| Crystal | Symmetry | System | experimental value | Theory | Remark | Result |
|---|---|---|---|---|---|---|
| InF3 | Pm-3m | - | InF3 (R-3c): band gap 8.2 eV | GW (G0W0 from PBE) | - | theoretical minimum direct band gap 7.657 eV |
| rhombohedral In1 N4 Sc3 | R-3m | uniaxially strained by -4.5% along [0001] | - | PET-MAD-S 1.6 (machine-learned potential) | - | volume per atom 11.3 Å³/atom |
| tetragonal F2 Nb1 Te1 | P4/mmm | - | - | WC | without LO-TO splitting | highest-frequency Γ mode without LO–TO splitting 560 cm-1 |
| orthorhombic In3 N4 Y1 | Cmmm | - | - | r2SCAN meta-GGA | - | theoretical minimum direct band gap 0.278 eV |
| rhombohedral Ge1 Li2 S6 W1 | R3 | - | - | DFT (PBEsol) | - | volume per atom 18.8 Å³/atom |
| orthorhombic C1 Ge1 Si2 | Pmn21 | - | - | MACE-MPA-0 (machine-learned potential) | doubtful: it relaxed to a cell whose proportions differ from the given one's by over 8% | volume per atom 14.7 Å³/atom |
| tetragonal Al1 Na1 Si1 | P4/nmm | +1.5% strain along [001], no Poisson relaxation | - | DFT (PBEsol) | without LO-TO splitting | highest-frequency Γ mode without LO–TO splitting 397 cm-1 |
| tetragonal SrSnO3 (strontium stannate) | P4/mbm | - | - | DFT (PBE) | - | ΔE (vs. Pm-3m phase) -26.71 meV/atom |
| monoclinic La2 Na1 O6 V1 | C2/m | - | - | r2SCAN meta-GGA | - | magnetic moment per atom 0.00 μB per atom |
| H12CuGeN2O6 | P-1 | - | - | SevenNet-0+D3(BJ) (machine-learned potential) | doubtful: it relaxed to a cell whose proportions differ from the given one's by over 8% | heat of formation -0.94 eV atom⁻¹ |
| tetragonal O5 W1 Zr1 | I4mm | - | - | DFT-LDA | - | heat of formation -2.86 eV atom⁻¹ |
| tetragonal Ni1 Ru1 | P4/mmm | - | - | DFT (PBE) | - | density of states within about 0.2 eV of the Fermi energy 1.427 states/eV per atom; average Fermi velocity 3.587 10⁵ m/s |